Calculated properties

α-cristobalite SiO₂(101) surface with 4.9 single silanol groups/nm², reaction O-W(NtBu)2(NMe2)* + NH3 → O-W(NtBu)2(NH2)* + HNMe2 (co-reactant's ligand exchange; following O-H* + W(NtBu)2(NMe2)2 → O-W(NtBu)2(NMe2)* + HNMe2; the grafted W is bonded to one O of the surface), cell area 1.63 nm² by r2SCAN+rVV10 → length of the new W-N bond in the product 2.02 Å, length of the new H-O bond in the product 0.97 Å